DFT results

Task: estimate the HSE06 ΔSCF on r2SCAN+rVV10 geometries result for an F atom (bonded to B, and to Hf of the surface) of intact adsorbed BF3 on monoclinic HfO₂(001) hydroxylated to 7.6 bridged OH groups/nm² (0.95 nm⁻² coverage) (remark: its lab check passed, but had no case like this).
Answer: F 1s binding energy (referenced to the vacuum level of the adsorbate-free surface, calibrated to one measured line) 691.29 eV